Computed values

1. YGaN₂ [P4̄m2], +1.5% (110) biaxial strain, out-of-plane dimension fixed: GGA-PBEsol hole mass (harmonic mean over directions) 1.432 m_e, energy relative to the unstrained cell 5.553 meV/atom, mean in-plane stress, positive in tension 4.085 GPa
2. nickel antimonide [P6₃/mmc], in the NiAs lattice: r2SCAN+rVV10 density of states within about 0.2 eV of the Fermi level 0.262 states/eV per atom, largest spin moment on one atom 0.000 μB
3. NaCl-type calcium sulfide, +0.75% (001) biaxial strain: GGA-PBEsol Poisson's ratio (Hill average) 0.217, longitudinal speed of sound in a polycrystal 6.537 km/s, transverse speed of sound in a polycrystal 3.932 km/s, elastic Debye temperature 457.9 K
4. Ga₂AlN₃ [P3m1]: rSCAN hole mass (harmonic mean over directions) 0.486 m_e
5. YScIn2N4 [R-3m]: PET-OMAD-S (machine-learned potential) shear modulus (Hill average) 89.10 GPa, Young's modulus (Hill average) 228.7 GPa, elastic constant C11 331.1 GPa, elastic constant C12 116.6 GPa, elastic constant C13 95.05 GPa, elastic constant C33 310.1 GPa
6. GaAl₂NP₂ [P3m1]: GGA-PBEsol elastic constant C44 44.07 GPa, Poisson's ratio (Hill average) 0.285, Vickers hardness (empirical estimate) 7.827 GPa, longitudinal speed of sound in a polycrystal 7.252 km/s, transverse speed of sound in a polycrystal 3.978 km/s, elastic Debye temperature 514.8 K
7. Al2Sn [Fm-3m]: GGA-PBEsol mean Fermi velocity 7.998 10⁵ m/s
8. YLiGe [P6₃mc]: r2SCAN+D3(BJ)-ATM+SOC density of states within about 0.2 eV of the Fermi level 0.143 states/eV per atom